DFT results

Crystal & Symmetry & Case & Theory & Remark & Isotropic ⁷³Ge hyperfine coupling a [MHz] & Axial ⁷³Ge hyperfine coupling b (A∥ = a + 2b) [MHz] \\
\hline
rutile germania & P42/mnm, #136 & Fe on the Ge site (Fe_Ge), charge +1, spin 3/2, about D2h symmetry, nucleus: Ge with 6 O at 1.86 to 1.90 Å, 2.89 Å from the atom with the most spin, mean of 2 alike & HSE & the isotropic part lacks core polarization & -4.36 & -0.31 \\